Calculated properties

HSE06 run on ordered SnS1.5Se0.25Te0.25 in P3m1 finished: mean density of states in a window of roughly ±0.4 eV centred on E_F = 0.101 states/eV per atom
PBEsol+SOC run on Nb2MoAl7Co in Cm finished: mean density of states in a window of roughly ±0.4 eV centred on E_F = 0.463 states/eV per atom
r²SCAN run on NbSi5CGe5 in P3m1 finished: mean density of states in a window of roughly ±0.4 eV centred on E_F = 0.367 states/eV per atom
r²SCAN run on ZrMn6GaSn5 in P-6m2 finished: mean density of states in a window of roughly ±0.4 eV centred on E_F = 0.656 states/eV per atom, spin polarization near the Fermi level = -37.17 %, polycrystalline shear modulus in the Voigt-Reuss-Hill approximation = 54.88 GPa, Young's modulus E in the Hill approximation = 132.5 GPa, elastic constant C11 = 145.7 GPa, elastic constant C12 = 34.05 GPa
SG4 run on SrAu2ZnSn in F222, I-4m2 order finished: mean density of states in a window of roughly ±0.4 eV centred on E_F = 0.460 states/eV per atom
optB88-vdW run on MoSeTe in Pm, -0.5% biaxial strain in the (001) plane finished: mean density of states in a window of roughly ±0.4 eV centred on E_F = 0.324 states/eV per atom
PBEsol run on VTi5C6 in C2/m, +1.5% biaxial strain in the (100) plane, other dimensions held finished: mean density of states in a window of roughly ±0.4 eV centred on E_F = 0.267 states/eV per atom, total energy per atom referenced to zero strain = 8.714 meV atom⁻¹, mean in-plane stress σ_∥ (positive = tensile) = 9.502 GPa
r²SCAN run on CoSeS in Pmn2_1, no spin finished: mean density of states in a window of roughly ±0.4 eV centred on E_F = 0.770 states/eV per atom